| crystal | space group | case | method | remark | result |
|---|---|---|---|---|---|
| Sr4Zn3Si20 | Pm-3n | (100) surface | r²SCAN | - | surface energy 1.0 J/m2 |
| Mg8Ni15RhO24 | Cm | - | r2SCAN+U | - | volumetric mass density 5.79 g/cm^3 |
| Co<sub>4</sub>GeB | Pnma | (001) face, no spin | r²SCAN | - | surface energy 1.9 J/m2 |
| Y<sub>3</sub>SiC | Cmcm | He interstitial defect (He<sub>i</sub>) | r²SCAN | in a cell of 20 atoms | binding energy of a single interstitial He atom -1.20 eV; volume occupied by a single inserted He atom 1.1 Å^3 |
| Ba23HgSb8(BO3)8 | P3m1 | (11-20) surface | r²SCAN | - | surface energy 0.9 J/m2 |
| ZnAl<sub>6</sub>As<sub>4</sub>Se<sub>4</sub> | Pm | - | r2SCAN+rVV10 | - | volume 24 Å³/atom |
| NaPdIn<sub>2</sub>Pb<sub>2</sub> | Cmcm | - | r²SCAN | - | magnetic moment per atom 0.0 μB/atom |
| Sc<sub>7</sub>C<sub>5</sub> | C2/m | - | r2SCAN+rVV10 | - | shear modulus μ 50 GPa; Young's modulus E 132 GPa |
| θ-Ni<sub>2</sub>Si | P6<sub>3</sub>/mmc | (0001) face, no spin | r²SCAN | - | surface energy 1.9 J/m2 |
| RbOCN | Ima2 | - | r2SCANh | - | volume 18 Å³/atom |
| Cs<sub>4</sub>Ti<sub>3</sub>Cl<sub>10</sub> | Cmce | - | r2SCAN+U | - | volumetric mass density 3.24 g/cm^3; energy relative to competing phases 17 meV/atom |
| AgCuReCl<sub>6</sub> | P2<sub>1</sub> | - | r2SCAN+rVV10 | - | shear modulus μ 11 GPa; Young's modulus E 28 GPa |
| Au<sub>5</sub>Zn | C2/m | (001) face | r²SCAN | - | work function 5.3 eV |
| Ba4Sb2O | P4/nmm | - | r²SCAN | - | bulk elastic modulus 36 GPa |
| Li<sub>2</sub>Sr<sub>4</sub>(O<sub>2</sub>)<sub>5</sub> | P2<sub>1</sub>/c | - | r²SCAN | - | volumetric mass density 4.10 g/cm^3; energy relative to competing phases 30 meV/atom; atomization energy per atom 4.35 eV per atom |
| PdSn<sub>2</sub> | Cmce | (100) face | the study of adsorption in HSE06+D4 (starting from r2SCAN's structures) | - | ΔE<sub>ads</sub> of H (HSE06-D4) 0.13 eV; HSE06-D4 adsorption energy of CO -0.97 eV; ΔΔE_ads(H − CO) with the D4-corrected HSE06 hybrid functional 1.10 eV |
| Hf<sub>2</sub>Sb | C2/m | - | r²SCAN | - | volumetric mass density 11.82 g/cm^3; energy relative to competing phases 49 meV/atom; atomization energy per atom 5.56 eV per atom; D(E<sub>F</sub>) 0.47 per eV per atom |
| Ag<sub>2</sub>GaAlO<sub>4</sub> | Pc | - | r²SCAN | - | electronic contribution to the dielectric constant from r2SCAN 4.14 |
| LiCa<sub>3</sub>FeO<sub>6</sub> | R-3c | - | r²SCAN | - | volumetric mass density 3.76 g/cm^3; energy relative to competing phases -54 meV/atom; atomization energy per atom 5.25 eV per atom |
| LiHf<sub>3</sub>NiPt<sub>2</sub>AlSn<sub>2</sub> | Imm2 | - | GGA-PBEsol | - | formation energy from the elements -0.8 eV per atom |
| AlAs | P4<sub>2</sub>/mnm | - | an optimally tuned hybrid (PBE-based, with a spin-orbit correction) | - | excess of the minimum direct energy gap over E<sub>g</sub> as predicted by the optimally tuned hybrid 0.20 eV |
| FeCrO(PO<sub>4</sub>) | Pnma | - | r2SCAN+U | - | max. atomic moment 3.41 μB; saturation magnetization 0.13 T; energy gain of the FM state over the most stable alternative spin configuration -24 meV per magnetic atom |
| Co<sub>4</sub>PdGa<sub>2</sub>Al<sub>3</sub> | P4/mmm | - | r²SCAN | - | shear modulus μ 92 GPa; Young's modulus E 236 GPa |
| Na<sub>3</sub>NiAg<sub>2</sub>Sn<sub>3</sub> | P-62m | - | r²SCAN | - | magnetic moment per atom 0.0 μB/atom |